Calculations on monoclinic CdCuGaS3 (#8) (under biaxial strain of -3% in the (001) plane) with SCAN yield a computed Eg of 0.56 eV.